Simulation summary

Formula  Symmetry  Case  Functional  Remark  Result
ordered Hf$_{0.75}$Ti$_{0.25}$S$_{0.5}$Se$_{1.5}$  C2, no. 5  -  rev-vdW-DF2  -  volume 23.4 Å³ per atom
ScNi$_5$  P6/mmm, no. 191  Al$_{\mathrm{Ni}}$ center (6-fold site), doped with 10% aluminum  optB88-vdW+SOC  doubtful  net spin moment of the cell 0.229 μB
RuCoNi  I4mm, no. 107  -  DFT-LDA  doubtful: it includes the strain energy of another functional's geometry  energy of formation 0.18 eV per atom
BeZnGe$_2$As$_4$  I$\bar{4}$, no. 82  -  HSE06 hybrid DFT  -  lattice constant a 5.538 Å; lattice constant c 11.06 Å; density 5.084 g/cm³; mean distance to the nearest neighbour 2.337 Å; shortest distance between two atoms 2.275 Å
Sc$_3$As$_2$S  C2/c, no. 15  -  r2SCAN meta-GGA  -  density 4.455 g/cm³; mean distance to the nearest neighbour 2.695 Å; lattice constant a 6.618 Å; lattice constant b 11.45 Å; lattice constant c 6.612 Å; β of the conventional cell 109.5 °
Pu$_2$Pd$_2$In  P4/mbm, no. 127  (1 0 1) face, 3.5-Å-thick slab  LDA+SOC  not the ground state  work function 3.29 eV
ZrTi$_2$Mn  P4/mmm, no. 123  (1 1 0) face, 6.4-Å-thick slab  DFT-LDA  doubtful: it includes the strain energy of another functional's geometry  surface energy 2.18 J/m²
γ-GaSe  -  Zn$_{\mathrm{Se}}$ center (site 2 of 2), substitution level 1/14  r²SCAN+D3(BJ)  -  net spin moment of the cell 2 μB; largest spin moment on one atom 0.218 μB
Mg3SSe2  Immm  (001) surface, 11.4 Å film  HISS  -  electron affinity 3.29 eV
Pt$_5$Ag$_7$  Pm, no. 6  V$_{\mathrm{Pt}}^{×}$ center (site 1 of 5), 36-atom supercell  HISS  -  density of states within about 0.4 eV of the Fermi level 0.299 states/eV per atom
Ta3Mo  I4/mmm  -  r²SCAN+SOC  -  density of states within about 0.2 eV of the Fermi level 1.029 states/eV per atom
H$_2$InAsO$_5$  P$\bar{1}$, no. 2  Zn$_{\mathrm{In}}$ center, substitution level 1/4  DFT-LDA  -  net spin moment of the cell 1 μB; largest spin moment on one atom 0.474 μB
TiV$_5$W$_2$  I4/mmm, no. 139  Sc$_{\mathrm{Ti}}$ center, substitution level 1/4  DFT (PBEsol)  -  density of states within about 0.4 eV of the Fermi level 1.388 states/eV per atom
SrPd$_5$Bi$_2$  Immm, no. 71  (0 0 1) face, 11.5-Å-thick slab  optB86b-vdW  doubtful: it includes the strain energy of another functional's geometry  surface energy 1.09 J/m²
ordered In$_{0.5}$Ga$_{0.5}$P$_{0.5}$Sb$_{0.5}$  Cm, no. 8  V$_{\mathrm{In}}^{×}$ center (next to 1 P and 3 Sb), 36-atom cell, chemical potentials of the pure elements  r²SCAN+D4+SOC  doubtful: it includes the strain energy of another functional's geometry  defect formation energy 2.37 eV
MnCu$_2$Zn$_6$  C2/m, no. 12  (0 1 0) face, 7.6-Å-thick slab  DFT (PBEsol)  not the ground state; doubtful  density of states within about 0.2 eV of the Fermi level 0.456 states/eV per atom; spin polarisation near the Fermi level -37.66 %
RbGeSbBr$_6$  P312, no. 149  F$_{\mathrm{i}}^{×}$ center, 27-atom supercell  DFT (PBEsol)  doubtful: the moment doesn't fit the electron count, so bands are partly filled on this k-mesh  net spin moment of the cell 0.706 μB; largest spin moment on one atom 0.043 μB
La$_4$BiAs$_2$Te  P2/m, no. 10  V$_{\mathrm{As}}^{×}$ center (site 1 of 2), 32-atom supercell  DFT-LDA  -  density of states within about 0.4 eV of the Fermi level 0.405 states/eV per atom
ordered InP$_{0.25}$As$_{0.25}$Sb$_{0.5}$  Amm2, no. 38  -  DFT (PBEsol)  -  bulk modulus 50 GPa
RhPdZnAl  P4mm, no. 99  (1 1 0) face, 6.4-Å-thick slab  DFT-LDA  -  calculated band gap 0.00 eV
NbMo$_4$  I4/m, no. 87  (1 0 1) face, 8.6-Å-thick slab  HSE06 hybrid DFT  doubtful: it includes the strain energy of another functional's geometry  surface energy 3.39 J/m²
CaSn$_2$Te$_3$  P$\bar{3}$m1, no. 164  (11$\bar{2}$0) face, 8.9-Å-thick slab  SOGGA  -  electron affinity 3.37 eV
TaPt2Si3  Pmc21  -  MACE-MPA-0 (machine-learned potential)  without LO-TO splitting  top optical phonon 354 cm⁻¹
BaSrLaFeO$_6$  F$\bar{4}$3m, no. 216  -  PBEsol+SOC  not the ground state  calculated band gap 0.37 eV